Calculated properties

PBE predicts that a two-dimensional crystal of Ga3Te2Se has an E_mix (reference: GaTe and GaSe sheets of the same type) of 8.218 meV atom⁻¹.

r2SCAN gives a sheet of Ga3TeSe2 an E_mix (reference: GaTe and GaSe sheets of the same type) of 9.951 meV atom⁻¹.